Calculated properties

Calculations on rhombohedral COSe [R3m] (at 1 GPa) with r²SCAN+D3(BJ) (remark: doubtful) yield an electron effective mass of 1.38 mₑ.